Computed values

With PBEsol (partly with r2SCAN force constants) + T-matrix and Boltzmann transport, we obtain for the Fe interstitial in 4H-SiC [P6₃mc] (4H, q = +2, n_def = 1×10²⁰ cm⁻³, without phonon-carrier scattering, isotropic average) (remark: the same calculation in r2SCAN missed its lab check on dopants that give free carriers; the defect's scattering is probably a little low) a lattice thermal conductivity at 300 K (free paths limited by boundaries to 20 nm) of 23.6 W/(m K), a lattice thermal conductivity at 300 K (free paths limited by boundaries to 100 nm) of 50.8 W/(m K) and a lattice thermal conductivity at 300 K (free paths limited by boundaries to 1000 nm) of 102 W/(m K).